Computed values

DFT (r2SCAN) gives monoclinic zinc tungsten oxide an elastic stiffness c33 of 302 GPa, an elastic stiffness c44 of 67.2 GPa and an elastic stiffness c66 of 27.6 GPa.

revPBE gives Cr2GeC MAX phase [P63/mmc] an elastic stiffness c33 of 309 GPa, an elastic stiffness c44 of 93.0 GPa and an elastic stiffness c66 of 73.9 GPa.